First-principles data

We ran PBEsol on Cd3ZnSe4 in P3m1 and found that its heat of formation is -0.6 eV atom⁻¹.
When orthorhombic MgHg₂Se₃ in Cmc2₁ is calculated with HSE06, the heat of formation is -0.7 eV atom⁻¹.
When rhombohedral FrBaF₃ in R3c is calculated with LAK (remark: doubtful: it includes the strain energy of another functional's geometry), the heat of formation is -3.6 eV atom⁻¹.
When orthorhombic CaAlNO in Pmc2₁ is calculated with PBEsol, the heat of formation is -2.1 eV atom⁻¹.
When trigonal Hf₂CoPtGe₂ in P3m1 is calculated with PBEsol, the heat of formation is -0.8 eV atom⁻¹.
We ran HSE06 on orthorhombic TiNbW₂N₄ in Pmm2 (remark: doubtful: it includes the strain energy of another functional's geometry) and found that its heat of formation is -0.8 eV atom⁻¹.
We ran revTPSS on orthorhombic LiAuO₂ in Cmcm (remark: doubtful: it includes the strain energy of another functional's geometry) and found that its heat of formation is -0.7 eV atom⁻¹.
We ran SCAN+rVV10 on SrSbS2Cl in C2/m (remark: doubtful: it includes the strain energy of another functional's geometry) and found that its heat of formation is -1.5 eV atom⁻¹.